Task: estimate the DFT-r2SCAN result for an antiperovskite Sc3InN(1 1 0) slab (terminated by ScInN over 2 Sc and, on the other side, terminated by 2 Sc over ScInN).
Answer: surface energy averaged over both terminations 1.96 J/m² and tensile surface stress averaged over both faces and all in-plane directions 1.2 N/m

Task: estimate the DFT-r2SCAN result for the (101) surface of Ta3PdCu (I4mm) (ending in Ta over Pd and, on the other side, ending in Cu over Ta and Ta).
Answer: surface energy averaged over both terminations 2.77 J/m² and tensile surface stress averaged over both faces and all in-plane directions 2.0 N/m

Task: estimate the r²SCAN+rVV10 result for a BiRuO5(0 0 1) slab (#1) (terminated by O over 2 O and, on the other side, terminated by O over O and O).
Answer: surface energy averaged over both terminations 0.14 J/m², cleavage energy per unit area 17.3 meV Å⁻² and tensile surface stress averaged over both faces and all in-plane directions 0.1 N/m

Task: estimate the r²SCAN+rVV10 result for an ordered SnTe0.25Se0.75(1 0 -1) slab (#6) (terminated by Sn over SnSe2 and, on the other side, terminated by TeSe over 2 Sn).
Answer: surface energy averaged over both terminations 0.30 J/m² and tensile surface stress averaged over both faces and all in-plane directions -0.3 N/m

Q: What does r²SCAN+U give for a Sr3NiPtO6(01-12) slab (#167) (terminated by O over Sr and, on the other side, terminated by O over SrNi)?
A: The surface energy averaged over both terminations is 1.21 J/m², the surface LUMO depth below the bulk conduction band minimum is 1.76 eV and the tensile surface stress averaged over both faces and all in-plane directions is 0.7 N/m.

Q: What does DFT-r2SCAN give for a Ba3RuO6(1 1 -1) slab (#12) (terminated by O over Ba and, on the other side, terminated by O over BaRuO2)?
A: The surface energy averaged over both terminations is 0.58 J/m² and the tensile surface stress averaged over both faces and all in-plane directions is 0.2 N/m.

Q: What does DFT-r2SCAN give for the (001) surface of BaCaSn3 (Cmce) (ending in 2 Ba over BaSn and, on the other side, ending in BaSn over 2 Sn)?
A: The surface energy averaged over both terminations is 0.61 J/m² and the tensile surface stress averaged over both faces and all in-plane directions is 0.4 N/m.

Q: What does DFT-r2SCAN give for a Nd4MgIr(1 1 1) slab (#216) (terminated by half a plane of Nd over 3 Nd and Mg3Ir and, on the other side, terminated by half a plane of Nd over Nd)?
A: The surface energy averaged over both terminations is 1.04 J/m² and the tensile surface stress averaged over both faces and all in-plane directions is 0.6 N/m.

Q: What does DFT-r2SCAN give for a LaZn2(1 0 1) slab (#74) (terminated by half a plane of Zn over La and, on the other side, terminated by half a plane of Zn over 2 Zn)?
A: The surface energy averaged over both terminations is 1.18 J/m² and the tensile surface stress averaged over both faces and all in-plane directions is 0.3 N/m.

Q: What does DFT-r2SCAN give for a BeZnSi2As4(1 1 0) slab (#82) (terminated by BeSiAs2 over ZnSiAs2 and, on the other side, terminated by ZnSiAs2 over BeSiAs2)?
A: The surface energy averaged over both terminations is 0.87 J/m², the surface LUMO depth below the bulk conduction band minimum is 0.82 eV and the tensile surface stress averaged over both faces and all in-plane directions is 0.8 N/m.

Task: estimate the DFT-r2SCAN result for a FeNiP6(1 1 0) slab (#12) (terminated by P over 2 P and, on the other side, terminated by 2 P over FeNiP2).
Answer: surface energy averaged over both terminations 1.52 J/m² and tensile surface stress averaged over both faces and all in-plane directions -0.5 N/m

Q: What does DFT-r2SCAN give for the (103) surface of SrMgZnGe2 (I-4m2) (ending in Mg over Ge and, on the other side, ending in Zn over Ge)?
A: The surface energy averaged over both terminations is 0.56 J/m² and the tensile surface stress averaged over both faces and all in-plane directions is 1.4 N/m.

Task: estimate the DFT-r2SCAN result for a CaLaTi2O6(1 0 0) slab (#31) (terminated by CaLaO2 over 2 O and, on the other side, terminated by 2 O over 2 Ti).
Answer: surface energy averaged over both terminations 1.38 J/m² and tensile surface stress averaged over both faces and all in-plane directions 1.2 N/m

Task: estimate the DFT-r2SCAN result for a Sc6FeSb2(0001) slab (#189) (terminated by Sc3Sb2 over Sc3Fe and, on the other side, terminated by Sc3Fe over Sc3Sb2).
Answer: surface energy averaged over both terminations 1.32 J/m² and tensile surface stress averaged over both faces and all in-plane directions 0.7 N/m

Q: What does DFT-r2SCAN give for a La3InB(1 1 1) slab (#221) (terminated by B over La3In and, on the other side, terminated by La3In over B)?
A: The surface energy averaged over both terminations is 0.96 J/m² and the tensile surface stress averaged over both faces and all in-plane directions is 0.5 N/m.

Q: What does DFT-r2SCAN give for an Y4ScRh5(0 0 1) slab (#123) (terminated by half a plane of Y over Rh, Y, Rh, Y, Rh and Sc and, on the other side, terminated by half a plane of Y over Rh, Y, Rh and Sc)?
A: The surface energy averaged over both terminations is 1.78 J/m² and the tensile surface stress averaged over both faces and all in-plane directions is 3.7 N/m.